First-principles data

Q: What does transition-state theory on rev-vdW-DF2 with r2SCAN+rVV10's prefactor give for a single Al adatom on 1L-WS2 (remark: the same calculation in r2SCAN+rVV10 missed its lab check on barriers; only a scale, as the barrier is under 3 kT)?
A: The hopping rate per path in the easiest direction at 400 °C is 2.4e+11 s⁻¹.

Task: estimate the transition-state theory on RPBE with r2SCAN+rVV10's prefactor result for an osmium adatom on tungsten (100) (remark: the same calculation in r2SCAN+rVV10 missed its lab check on barriers).
Answer: hopping rate per path in the easiest direction at 25 °C 1.1e-16 s⁻¹, hopping rate per path in the easiest direction at 100 °C 5.1e-11 s⁻¹, hopping rate per path in the easiest direction at 250 °C 0.00015 s⁻¹ and hopping rate per path in the easiest direction at 400 °C 0.59 s⁻¹

Q: What does transition-state theory on PBEsol with r2SCAN+rVV10's prefactor give for an isolated Pt adatom on strained Ru(0001) (in-plane ε_xx = ε_yy = −1.5%) (remark: not checked against measurements)?
A: The hopping rate per path in the easiest direction at 25 °C is 1.8e+08 s⁻¹, the hopping rate per path in the easiest direction at 100 °C is 1.2e+09 s⁻¹, the hopping rate per path in the easiest direction at 250 °C is 9.3e+09 s⁻¹ and the hopping rate per path in the easiest direction at 400 °C is 2.9e+10 s⁻¹.

Q: What does transition-state theory on rev-vdW-DF2 with r2SCAN+rVV10's prefactor give for a single Al adatom on bare anatase TiO2(101) (remark: the same calculation in r2SCAN+rVV10 missed its lab check on barriers; the adatom is metastable, as it's lower once it enters or rearranges the surface; it lies within the top layers, so is no ordinary adatom)?
A: The hopping rate per path in the easiest direction at 25 °C is 2.9e-09 s⁻¹, the hopping rate per path in the easiest direction at 100 °C is 9.3e-05 s⁻¹, the hopping rate per path in the easiest direction at 250 °C is 13 s⁻¹ and the hopping rate per path in the easiest direction at 400 °C is 9900 s⁻¹.

Q: What does transition-state theory on r2SCAN+rVV10 give for an isolated Pt adatom on a 1T-ZrS2 monolayer (remark: this method missed its lab check on barriers)?
A: The hopping rate per path in the easiest direction at 25 °C is 16 s⁻¹, the hopping rate per path in the easiest direction at 100 °C is 2700 s⁻¹, the hopping rate per path in the easiest direction at 250 °C is 990000 s⁻¹ and the hopping rate per path in the easiest direction at 400 °C is 2.6e+07 s⁻¹.

Q: What does transition-state theory on PBEsol with r2SCAN+rVV10's prefactor give for an isolated Ru adatom on strained Ag(111) (in-plane ε_xx = ε_yy = −3%) (remark: not checked against measurements; only a scale, as the barrier is under 3 kT)?
A: The hopping rate per path in the easiest direction at 25 °C is 5.7e+11 s⁻¹, the hopping rate per path in the easiest direction at 100 °C is 7e+11 s⁻¹, the hopping rate per path in the easiest direction at 250 °C is 8.9e+11 s⁻¹ and the hopping rate per path in the easiest direction at 400 °C is 1e+12 s⁻¹.

Q: What does transition-state theory on r2SCAN+rVV10 give for an isolated Y adatom on θ-TaN (0001) whose next N sites are all taken by NH (remark: this method missed its lab check on barriers; it has partly or wholly broken a bond of the surface; the program warned about an electronic state; the slab's magnetism may be an artefact; an idealized termination; the prefactor is assumed, and may be tenfold off)?
A: The hopping rate per path in the easiest direction at 25 °C is 2e-15 s⁻¹, the hopping rate per path in the easiest direction at 100 °C is 8.5e-10 s⁻¹, the hopping rate per path in the easiest direction at 250 °C is 0.0024 s⁻¹ and the hopping rate per path in the easiest direction at 400 °C is 9.4 s⁻¹.

Q: What does transition-state theory on rev-vdW-DF2 with r2SCAN+rVV10's prefactor give for a single Mn adatom on monolayer MoSe2 (remark: the same calculation in r2SCAN+rVV10 missed its lab check on barriers; a closer site of lower spin may have been missed)?
A: The hopping rate per path in the easiest direction at 25 °C is 3.5e+09 s⁻¹, the hopping rate per path in the easiest direction at 100 °C is 1.5e+10 s⁻¹, the hopping rate per path in the easiest direction at 250 °C is 7.3e+10 s⁻¹ and the hopping rate per path in the easiest direction at 400 °C is 1.8e+11 s⁻¹.

Task: estimate the transition-state theory on RPBE with r2SCAN+rVV10's prefactor result for a single W adatom on Cu(110) under 1.5% of biaxial compression (remark: not checked against measurements; the adatom is metastable, as it's lower once it enters or rearranges the surface; the adatom is partly embedded, or the surface buckles under it; the prefactor is assumed, and may be tenfold off).
Answer: hopping rate per path in the easiest direction at 25 °C 1.7e+08 s⁻¹, hopping rate per path in the easiest direction at 100 °C 1.4e+09 s⁻¹, hopping rate per path in the easiest direction at 250 °C 1.5e+10 s⁻¹ and hopping rate per path in the easiest direction at 400 °C 5.8e+10 s⁻¹

Q: What does transition-state theory on PBEsol with r2SCAN+rVV10's prefactor give for a single Al adatom on Al(111) under 1.5% of biaxial compression (remark: not checked against measurements; only a scale, as the barrier is under 3 kT)?
A: The hopping rate per path in the easiest direction at 25 °C is 1.2e+12 s⁻¹, the hopping rate per path in the easiest direction at 100 °C is 1.5e+12 s⁻¹, the hopping rate per path in the easiest direction at 250 °C is 1.8e+12 s⁻¹ and the hopping rate per path in the easiest direction at 400 °C is 2.1e+12 s⁻¹.

Task: estimate the transition-state theory on PBEsol result for an isolated Mn adatom on strained Rh(111) (in-plane ε_xx = ε_yy = −3%) (remark: not checked against measurements).
Answer: hopping rate per path in the easiest direction at 25 °C 2.7e+10 s⁻¹ and hopping rate per path in the easiest direction at 100 °C 6.5e+10 s⁻¹

Q: What does transition-state theory on PBEsol with r2SCAN+rVV10's prefactor give for an isolated tin adatom on the clean (0001) face of alpha-phase Al2O3 (remark: the same calculation in r2SCAN+rVV10 missed its lab check on barriers)?
A: The hopping rate per path in the easiest direction at 25 °C is 480000 s⁻¹, the hopping rate per path in the easiest direction at 100 °C is 9.6e+06 s⁻¹, the hopping rate per path in the easiest direction at 250 °C is 2.9e+08 s⁻¹ and the hopping rate per path in the easiest direction at 400 °C is 1.9e+09 s⁻¹.